When SrEuH2Br2 (P4mm, #99) is calculated with r2SCAN, the electron effective mass m* is 0.59 m_e.

We ran r2SCAN+rVV10 on Rb2KTlCl4 (P2/m, #10) and found that its electron effective mass m* is 0.70 m_e.

We ran r2SCAN+U on CaFeTeO6 (P312, #149) and found that its electron effective mass m* is 2.90 m_e.

When KB3SeO7 (P2_1/c, #14) is calculated with r2SCAN, the electron effective mass m* is 8.10 m_e.

We ran r2SCAN+rVV10 on Na2CaCeSe4 (P2/m, #10) and found that its electron effective mass m* is 35.00 m_e.

When Na4Zr3S8 (R-3m, #166) is calculated with r2SCAN, the electron effective mass m* is 0.87 m_e.

We ran r2SCAN on Ba2SrCu2HgO6 (P4/mmm, #123) and found that its electron effective mass m* is 0.88 m_e.

When silver gallium sulfide (Pmn2_1, #31) is calculated with r2SCAN, the electron effective mass m* is 0.15 m_e.

When CsLaTe2 (R-3m, #166) is calculated with r2SCAN+rVV10, the electron effective mass m* is 0.56 m_e.

When AgAsSe2 (P3m1, #156) is calculated with r2SCAN+rVV10, the electron effective mass m* is 0.17 m_e.

We ran r2SCAN+U on FeSb2O4 (P4_2/m, #84) and found that its electron effective mass m* is 1.90 m_e.

We ran r2SCAN+rVV10 on indium sulfide iodide (P2_1/c, #14) and found that its electron effective mass m* is 0.31 m_e.

When Ca4SbAsO (I4mm, #107) is calculated with r2SCAN, the electron effective mass m* is 0.30 m_e.

We ran r2SCAN on Pm3OSF5 (Pm, #6) and found that its electron effective mass m* is 0.69 m_e.

When cubic ye'elimite (Ca4Al6O12(SO4)) (I-43m) is calculated with r2SCAN, the electron effective mass m* is 0.52 m_e.

When Sr3YbIrO6 (R-3c) is calculated with r2SCAN, the electron effective mass m* is 11.00 m_e.